r2SCAN meta-GGA gives Hf6ScN8 (Fm-3m) an average partial charge on scandium by Bader partitioning of 1.82 e, an average partial charge on hafnium by Bader partitioning of 2.21 e and an average partial charge on nitrogen by Bader partitioning of -1.88 e. r²SCAN+U gives ScFeO3 (P63/mmc) a hull distance of 33 meV atom⁻¹ and a mass density of 4.38 g/cc. r²SCAN+rVV10 predicts that MgYKSe3 (Cmcm) has an a-axis electron effective mass of 0.31 m₀, an electron effective mass along b of 1.0 m₀ and an electron effective mass along the c axis of 1.3 m₀. r2SCAN meta-GGA gives IrMo4Zr9 (P63/mmc) a shortest Zr–Ir bond length of 2.66 Å, a closest Mo–Mo contact distance of 2.70 Å and a shortest Zr–Mo bond length of 2.91 Å.